- SnSrNa2I6 (space group R3), point defect Te_I (site 1 of 2), 1 in every 18 substituted: r²SCAN calculated largest energy gap near the Fermi level 2.495 eV, calculated energy of the lowest unoccupied state relative to the highest occupied state 0.481 eV
- Ta2Li2Se3S (space group P3m1), point defect Cl_Se (site 3 of 3), 1 in every 12 substituted: HSE calculated largest energy gap near the Fermi level 0.808 eV, calculated energy of the lowest unoccupied state relative to the highest occupied state 0.000 eV
- CdI2, neutral Cd vacancy in a sheet, 36-atom cell: HSE12 (remark: doubtful: the run may have ended in a false, metastable or unconverged electronic or spin state) calculated largest energy gap near the Fermi level 2.122 eV, largest on-site spin moment 0.219 μ_B
- SnPbSSe (space group Cm): DD-PBE0+SOC calculated largest energy gap near the Fermi level 0.852 eV, calculated energy of the lowest unoccupied state relative to the highest occupied state 0.852 eV
- Al5InSb6 (space group Pm), neutral point defect V_Al (site 5 of 5), supercell of 24 atoms: GGA-PBEsol calculated largest energy gap near the Fermi level 0.724 eV, calculated energy of the lowest unoccupied state relative to the highest occupied state 0.000 eV
- Mo4S4SeTe3 (space group Cm), neutral Te-on-S antisite (site 2 of 4), 24-atom cell: PBE0@PBE calculated largest energy gap near the Fermi level 1.742 eV, calculated energy of the lowest unoccupied state relative to the highest occupied state 1.742 eV
- SrSnP2O8 (space group P-3), neutral H interstitial, 36-atom cell: evGW@r²SCAN calculated largest energy gap near the Fermi level 3.196 eV, calculated energy of the lowest unoccupied state relative to the highest occupied state 3.050 eV; vs measured: undoped SrSnP2O8 (phase not stated): optical gap = 3.76 eV (UV absorption edge, UV-Vis absorption)
- YSc2GaN4 (space group R3m), neutral Y-on-Ga antisite (site 2 of 2), 48-atom cell: GGA-PBEsol calculated largest energy gap near the Fermi level 0.211 eV, calculated energy of the lowest unoccupied state relative to the highest occupied state 0.211 eV
- NiBa3O4 (space group R-3c): AM05 (remark: doubtful) calculated largest energy gap near the Fermi level 1.085 eV
- ZnN6 (space group C2), point defect As_Zn, 1 in every 4 substituted: GGA-PBEsol calculated largest energy gap near the Fermi level 0.980 eV, calculated energy of the lowest unoccupied state relative to the highest occupied state 0.633 eV
- ScK2CsP2O8 (space group P-3m1), point defect Ca_K, 1 in every 4 substituted: DD-r²SCANH calculated largest energy gap near the Fermi level 5.769 eV, largest on-site spin moment 0.585 μ_B
- PbIn15O24 (space group R-3): GGA-PBEsol (remark: doubtful) calculated largest energy gap near the Fermi level 0.748 eV